Crystal & Symmetry & Case & Functional & Remark & Result \\
\hline
(10-10) Bi$_{2}$SbTe surface & R-3m, no. 166 & 6.6 Å thick layer & r2SCAN & - & density of states within about 0.2 eV of the Fermi energy 0.540 states/eV per atom \\
NaGdSe$_{2}$ & R-3m, no. 166 & - & HSE06 & - & calculated bandgap energy 2.3 eV \\
BaAg$_{2}$GeS$_{4}$ & I222, no. 23 & neutral point defect Ag$_{\mathrm{Ba}}$, 32-atom supercell & r2SCAN & - & mean outward NN displacement Δr around the defect 0.023 angstrom; maximum host-atom displacement Δr$_{max}$ 0.411 angstrom \\
hcp Ag & P6$_{3}$/mmc, no. 194 & - & LDA & - & density of states within about 0.4 eV of the Fermi energy 0.287 states/eV per atom \\
ScZrTi$_{2}$P$_{2}$ & I4mm, no. 107 & point defect B$_{\mathrm{P}}$ (next to 4 Sc, 4 Ti and 1 Zr), 1 out of 10 & MACE-MPA-0 (machine-learned potential) & - & substitution energy E$_{sub}$ 2.7 eV \\
Zr$_{5}$CoSb$_{3}$ & P6$_{3}$/mcm, no. 193 & - & LDA & - & density of states within about 0.4 eV of the Fermi energy 0.738 states/eV per atom \\
Ni$_{3}$CoPt$_{2}$ & Pm, no. 6 & - & PBEsol & - & calculated bandgap energy 0.0 eV \\
(11-20) MgLaPt$_{4}$Al$_{2}$ surface & R-3m, no. 166 & 6.4 Å thick layer & PBEsol & - & surface energy per unit area 1.4 J/m2 \\
SrNiSi & P213 & (110) surface, 8.8 Å film & HSEsol & doubtful: it includes the strain energy of another functional's geometry & surface energy per unit area 1.1 J/m2 \\
Ca$_{2}$Ir$_{2}$GaSi & P4mm, no. 99 & point defect Na$_{\mathrm{Ca}}$ (8-fold site), 1 out of 8 & PBEsol & - & substitution energy E$_{sub}$ 1.1 eV \\
(010) ordered Zr$_{0.6}$Ti$_{0.4}$N surface & Immm, no. 71 & 4.4 Å thick layer & r2SCAN+D3(BJ)+SOC & doubtful & density of states within about 0.2 eV of the Fermi energy 0.453 states/eV per atom \\
BiIn3Te6 & P21/m & sheet, 1 layer & r2SCAN+D3(BJ) & - & VBM depth below vacuum 4.6 eV \\
HfNi2Si2 & I4/mmm & Pb substituting for Ni, 25% Pb & r2SCAN+SOC & - & density of states within about 0.4 eV of the Fermi energy 0.326 states/eV per atom \\
(010) Ti$_{3}$Sn surface & Cmcm, no. 63 & 15.6 Å thick layer & HSE06 & - & density of states within about 0.2 eV of the Fermi energy 0.691 states/eV per atom \\
HfZrPd2Ge2 & Cm & - & r2SCAN & - & density 9.874 g/cm³; average nearest-neighbor distance ⟨d$_{NN}$⟩ 2.619 angstrom; average nearest-neighbor distance around Zr (CN = 14) 3.048 angstrom; average nearest-neighbor distance around Hf (CN = 14) 3.037 angstrom \\
IrAs3 & Im-3 & Rh substituting for Ir, 1 in 8 & r2SCAN+rVV10 & - & substitution energy E$_{sub}$ 0.0 eV \\